First-principles data

W(110) with 0.9 F/nm² on the terrace, etch step *WO + *F → WOF(g) (the W is an adatom, and takes F from the terrace), 1.13 nm^2 surface supercell | r2SCAN+rVV10 (remark: the saddle may be that of another motion) | Bader charge of the reacting W atom at the transition state 0.52 e | Bader charge of the reacting F atom at the transition state -0.74 e
bare monoclinic WO3(001), etch step *OH + *OH → *O + H2O(g) (H2O forming from OH and a neighbouring OH; once the site has reacted with 2 HBr), 1.08 nm² cell | r2SCAN+rVV10 | Bader charge of the reacting W atom at the transition state 3.13 e | Bader charge of the reacting H atom at the transition state 0.65 e